At the r2SCAN+rVV10 level, Ag1 Cu2 Sb1 Te4 [I-42m] shows a resistivity–mean free path product along the worst axis of 135 ×10⁻¹⁶ Ω m².

According to r2SCAN+rVV10, Ag1 Nb2 S4 Se2 [C2/m] has a resistivity–mean free path product along the worst axis of 187 ×10⁻¹⁶ Ω m².

According to DFT-r2SCAN, As2 Pd7 Se2 [C2/m] has a resistivity–mean free path product along the worst axis of 26.5 ×10⁻¹⁶ Ω m².

At the DFT-r2SCAN level, SrMg2Au2In [P-3m1] shows a resistivity–mean free path product along the worst axis of 26.6 ×10⁻¹⁶ Ω m².

According to DFT-r2SCAN, Cu2 Sc3 Zn1 [P-3m1] has a resistivity–mean free path product along the worst axis of 13.1 ×10⁻¹⁶ Ω m².

At the DFT-r2SCAN level, In1 Mg2 Tl1 [R-3m] shows a resistivity–mean free path product along the worst axis of 12.9 ×10⁻¹⁶ Ω m².

At the DFT-r2SCAN level, Ga2 Mn1 Zr1 [P4/mmm] shows a resistivity–mean free path product along the worst axis of 24.2 ×10⁻¹⁶ Ω m².

At the r2SCAN+rVV10 level, BaCa2LaTe4 [P2/m] shows a resistivity–mean free path product along the worst axis of 41.5 ×10⁻¹⁶ Ω m².